DFT results

Calculations on HgZnSiSe4 (#82) with GGA-PBE yield a calculated maximum gap around the Fermi energy of 1.175 eV and a calculated ε(lowest unoccupied) − ε(highest occupied) of 1.175 eV. With PW91, we obtain for a (001)-oriented orthorhombic NaO4Cl surface (#63) (7.1 Å film) an E_vac − E_CBM of 1.59 eV. Calculations on As substituting for Si (site 1 of 7) in GeSi7 (Pm) (1 in 28) with r²SCAN yield a substitution energy E_sub of 0.53 eV. With r²SCAN, we obtain for a (11-20)-oriented In3P2As surface (#156) (6.3 Å film) an average nearest-neighbor distance ⟨dNN⟩ of 2.551 Å, a vertical distance between the film's topmost and bottommost nuclei of 4.854 Å and a minimum interatomic distance of 2.514 Å. Calculations on PtPdSi2 (#31) with GGA-PBEsol yield an a of 3.533 Å, a cell length b of 5.573 Å, a c of 6.003 Å, a volumetric mass density of 10.05 g/cm³, an average nearest-neighbor distance ⟨dNN⟩ of 2.429 Å and a minimum interatomic distance of 2.422 Å. Calculations on PdNiSi2 (P21/m) with PET-OMat-S (machine-learned potential) yield a formation energy of -0.48 eV/atom. Calculations on NaLi3Nb4N8 (#166) with GGA-PBEsol (remark: doubtful) yield a hole effective mass (harmonic mean over directions) of 0.317 mₑ. Calculations on the (001) surface of naquite (FeSi) (8.8 Å film) with SevenNet-l3i5 (machine-learned potential) yield an E_surf of 1.79 J m-2.